Calculated properties

Mo3ReS7Te (space group P3m1), neutral Re-on-Mo antisite (site 1 of 3), 36-atom cell, from the pure elements; rVV10; defect formation energy: 1.81 eV